Simulation summary

Calculations on V_O in amorphous In-Sc-O (In:Sc = 5:1 at. ratio) (sample size 10 (sites that can act as electron traps), Fermi level at EC) with DD-PBE0 (remark: a learned potential made the glass; not checked against measurements) yield a fraction of sites with thermodynamically stable charge state 0 of 50 % and a fraction of sites with thermodynamically stable charge state +2 of 50 %.